{"formula": "an α-In2Se3-type monolayer of In2S2Se (S-In-Se-In-S from the bottom)", "case": "uniform polarization reversal at fixed lattice, starting with the fourfold metal below and sixfold above, s is the path length over all atoms", "xc": "r2SCAN+rVV10", "remark": "not checked against measurements", "energy relative to the start at s = 2.21 Å [meV per 5-atom cell]": -60.7, "energy relative to the start at s = 2.48 Å [meV per 5-atom cell]": -70.8}